{"compound": "tetragonal AlIn₂Sb₃", "space_group": "I4̄m2, tetragonal", "method": "HSE", "valence band complexity factor Nv*K* from HSE06": 0.8, "HSE06 hole effective mass along the lightest direction [m0]": 0.25, "mh* in the heaviest direction (HSE06) [m0]": 0.38, "smallest HSE06 direct gap between the top two valence bands near the band edge [eV]": 0.09, "assured valence-band Fermi surface complexity factor Nv*K* from HSE06": 0.8, "assured DOS mass md* for holes from HSE06 [m0]": 0.24}
{"compound": "BiGaTe", "space_group": "Pnma", "method": "HSE", "valence band complexity factor Nv*K* from HSE06": 3.6, "HSE06 hole effective mass along the lightest direction [m0]": 0.12, "mh* in the heaviest direction (HSE06) [m0]": 0.96, "smallest HSE06 direct gap between the top two valence bands near the band edge [eV]": 0.09, "assured valence-band Fermi surface complexity factor Nv*K* from HSE06": 3.6, "assured DOS mass md* for holes from HSE06 [m0]": 0.65}
{"compound": "SrCaB5O9Cl·H2O", "space_group": "P1", "method": "HSE", "valence band complexity factor Nv*K* from HSE06": 1.9, "HSE06 hole effective mass along the lightest direction [m0]": 1.83, "mh* in the heaviest direction (HSE06) [m0]": 44.3, "smallest HSE06 direct gap between the top two valence bands near the band edge [eV]": 0.19, "assured valence-band Fermi surface complexity factor Nv*K* from HSE06": 1.8, "assured DOS mass md* for holes from HSE06 [m0]": 4.43}
{"compound": "tetragonal ZnCd₂MgSe₄", "space_group": "I4̄, tetragonal", "method": "HSE", "valence band complexity factor Nv*K* from HSE06": 1.7, "HSE06 hole effective mass along the lightest direction [m0]": 0.84, "mh* in the heaviest direction (HSE06) [m0]": 0.84, "smallest HSE06 direct gap between the top two valence bands near the band edge [eV]": 0.01, "assured valence-band Fermi surface complexity factor Nv*K* from HSE06": 1.7, "assured DOS mass md* for holes from HSE06 [m0]": 1.18}
{"compound": "tetragonal AgBaTeF", "space_group": "P4/nmm, tetragonal", "method": "HSE", "valence band complexity factor Nv*K* from HSE06": 2.5, "HSE06 hole effective mass along the lightest direction [m0]": 0.39, "smallest HSE06 direct gap between the top two valence bands near the band edge [eV]": 0.35, "assured valence-band Fermi surface complexity factor Nv*K* from HSE06": 2.5, "assured DOS mass md* for holes from HSE06 [m0]": 1.05}
{"compound": "tetragonal SnBe₂GeP₄", "space_group": "I4̄, tetragonal", "method": "HSE", "valence band complexity factor Nv*K* from HSE06": 1.2, "HSE06 hole effective mass along the lightest direction [m0]": 0.39, "mh* in the heaviest direction (HSE06) [m0]": 0.44, "smallest HSE06 direct gap between the top two valence bands near the band edge [eV]": 0.06, "assured valence-band Fermi surface complexity factor Nv*K* from HSE06": 1.2, "assured DOS mass md* for holes from HSE06 [m0]": 0.46}
{"compound": "cubic AlGa₇Sb₈", "space_group": "F4̄3m, cubic", "method": "HSE", "valence band complexity factor Nv*K* from HSE06": 1.9, "HSE06 hole effective mass along the lightest direction [m0]": 0.29, "mh* in the heaviest direction (HSE06) [m0]": 0.29, "smallest HSE06 direct gap between the top two valence bands near the band edge [eV]": 0.00, "assured valence-band Fermi surface complexity factor Nv*K* from HSE06": 1.9, "assured DOS mass md* for holes from HSE06 [m0]": 0.45}
{"compound": "orthorhombic ScAsTe", "space_group": "Pnma, orthorhombic", "method": "HSE", "valence band complexity factor Nv*K* from HSE06": 4.4, "HSE06 hole effective mass along the lightest direction [m0]": 0.21, "mh* in the heaviest direction (HSE06) [m0]": 1.62, "smallest HSE06 direct gap between the top two valence bands near the band edge [eV]": 0.00, "assured valence-band Fermi surface complexity factor Nv*K* from HSE06": 4.4, "assured DOS mass md* for holes from HSE06 [m0]": 0.97}
{"compound": "B20 RuGe", "method": "HSE", "valence band complexity factor Nv*K* from HSE06": 3.4, "HSE06 hole effective mass along the lightest direction [m0]": 1.53, "mh* in the heaviest direction (HSE06) [m0]": 1.53, "smallest HSE06 direct gap between the top two valence bands near the band edge [eV]": 0.31, "assured valence-band Fermi surface complexity factor Nv*K* from HSE06": 3.4, "assured DOS mass md* for holes from HSE06 [m0]": 3.45}
{"compound": "orthorhombic In₄As₃P", "space_group": "Pmm2, orthorhombic", "method": "HSE", "valence band complexity factor Nv*K* from HSE06": 1.2, "HSE06 hole effective mass along the lightest direction [m0]": 0.31, "mh* in the heaviest direction (HSE06) [m0]": 0.59, "smallest HSE06 direct gap between the top two valence bands near the band edge [eV]": 0.03, "assured valence-band Fermi surface complexity factor Nv*K* from HSE06": 1.2, "assured DOS mass md* for holes from HSE06 [m0]": 0.49}
{"compound": "tetragonal CdCuAgSiTe₄", "space_group": "I4̄, tetragonal", "method": "HSE", "valence band complexity factor Nv*K* from HSE06": 1.5, "HSE06 hole effective mass along the lightest direction [m0]": 0.39, "mh* in the heaviest direction (HSE06) [m0]": 0.47, "smallest HSE06 direct gap between the top two valence bands near the band edge [eV]": 0.01, "assured valence-band Fermi surface complexity factor Nv*K* from HSE06": 1.5, "assured DOS mass md* for holes from HSE06 [m0]": 0.59}
{"compound": "BaPo", "space_group": "Fm-3m", "method": "HSE", "valence band complexity factor Nv*K* from HSE06": 1.9, "HSE06 hole effective mass along the lightest direction [m0]": 0.38, "mh* in the heaviest direction (HSE06) [m0]": 0.38, "smallest HSE06 direct gap between the top two valence bands near the band edge [eV]": 0.00, "assured valence-band Fermi surface complexity factor Nv*K* from HSE06": 1.9, "assured DOS mass md* for holes from HSE06 [m0]": 0.58}
{"compound": "BaCu2SnS4", "space_group": "P3121", "method": "HSE", "valence band complexity factor Nv*K* from HSE06": 1.1, "HSE06 hole effective mass along the lightest direction [m0]": 0.78, "mh* in the heaviest direction (HSE06) [m0]": 2.72, "smallest HSE06 direct gap between the top two valence bands near the band edge [eV]": 0.01, "assured valence-band Fermi surface complexity factor Nv*K* from HSE06": 1.1, "assured DOS mass md* for holes from HSE06 [m0]": 1.12}
{"compound": "rhombohedral SbSiTe₃", "space_group": "R3̄, rhombohedral", "method": "HSE", "valence band complexity factor Nv*K* from HSE06": 1.2, "HSE06 hole effective mass along the lightest direction [m0]": 0.33, "mh* in the heaviest direction (HSE06) [m0]": 0.79, "smallest HSE06 direct gap between the top two valence bands near the band edge [eV]": 0.94, "assured valence-band Fermi surface complexity factor Nv*K* from HSE06": 1.2, "assured DOS mass md* for holes from HSE06 [m0]": 0.60}
{"compound": "defect chalcopyrite Al₂CdTe₄", "method": "HSE", "valence band complexity factor Nv*K* from HSE06": 0.8, "HSE06 hole effective mass along the lightest direction [m0]": 0.63, "mh* in the heaviest direction (HSE06) [m0]": 0.76, "smallest HSE06 direct gap between the top two valence bands near the band edge [eV]": 0.07, "assured valence-band Fermi surface complexity factor Nv*K* from HSE06": 0.8, "assured DOS mass md* for holes from HSE06 [m0]": 0.57}
{"compound": "CuPt-ordered GaAlAs2", "space_group": "R3m", "method": "HSE", "valence band complexity factor Nv*K* from HSE06": 1.4, "HSE06 hole effective mass along the lightest direction [m0]": 0.43, "mh* in the heaviest direction (HSE06) [m0]": 0.57, "smallest HSE06 direct gap between the top two valence bands near the band edge [eV]": 0.02, "assured valence-band Fermi surface complexity factor Nv*K* from HSE06": 1.4, "assured DOS mass md* for holes from HSE06 [m0]": 0.59}